First-principles data

## an adlayer of acac on Mo(110), 1.12 nm² cell, acac: acetylacetonate
optB88-vdW//rev-vdW-DF2 results
remark: not checked against measurements; a forced packing, past saturation
integral formation energy per adsorbate at 4.5 nm⁻² coverage, vs. CH4(g), H2O(g) and H2(g): 3.60 eV

## CH adlayer on the Co/Si-terminated CoSi2(110) surface, surface cell area 1.21 nm²
r2SCAN+rVV10//rev-vdW-DF2 results
remark: not checked against measurements; the surface itself rearranges; lies above a mixture of thinner and denser layers in rev-vdW-DF2
E_f per adsorbate at 7.4 nm⁻² (average, referenced to CH4(g) and H2(g)): 1.35 eV

## adlayer of Cp on N-terminated ε-TaN(10-11), surface cell area 1.96 nm²
optB88-vdW//rev-vdW-DF2 results
remark: not checked against measurements
E_f per adsorbate at 3.6 nm⁻² (average, referenced to CH4(g) and H2(g)): 3.96 eV

## F adatom layer on the (111) face of platinum, surface cell area 1.29 nm²
RPBE//rev-vdW-DF2 results
ΔEf per adsorbate at 0.8 nm^-2 vs. F2(g), mean: -1.68 eV
ΔEf per adsorbate at 2.3 nm^-2 vs. F2(g), mean: -1.65 eV
ΔEf per adsorbate at 4.7 nm^-2 vs. F2(g), mean: -1.56 eV
ΔEf per adsorbate at 7.0 nm^-2 vs. F2(g), mean: -1.52 eV
ΔEf per adsorbate at 9.3 nm^-2 vs. F2(g), mean: -1.46 eV
ΔEf per adsorbate at 11.7 nm^-2 vs. F2(g), mean: -1.43 eV

## an adlayer of atomic P on Si-terminated tetragonal MoSi2(112), 1.24 nm² cell
RPBE//rev-vdW-DF2 results
remark: not checked against measurements; the surface itself rearranges; at best metastable in rev-vdW-DF2; may be far too high, as forms that rebuild the surface were set aside
E_f per adsorbate at 16.9 nm⁻² (average, referenced to PH3(g) and H2(g)): 0.21 eV

## an adlayer of iPr-amd on Al/Ni-terminated NiAl(110), 1.64 nm² cell, iPr-amd: N,N'-diisopropylacetamidinate
rev-vdW-DF2 results
remark: not checked against measurements; a forced packing, past saturation
integral formation energy per adsorbate at 2.4 nm⁻² coverage, vs. CH4(g), NH3(g) and H2(g): 6.62 eV

## an adlayer of HCOO on Ni(111), 0.85 nm² cell
optB88-vdW//rev-vdW-DF2 results
remark: not checked against measurements
integral formation energy per adsorbate at 8.3 nm⁻² coverage, vs. H2O(g), CH4(g) and H2(g): 1.20 eV
integral formation energy per adsorbate at 9.4 nm⁻² coverage, vs. H2O(g), CH4(g) and H2(g): 1.41 eV

## N adatom layer on the (111) face of copper, surface cell area 0.9 nm²
RPBE//rev-vdW-DF2 results
ΔEf per adsorbate at 1.1 nm^-2 vs. N2(g), mean: 1.73 eV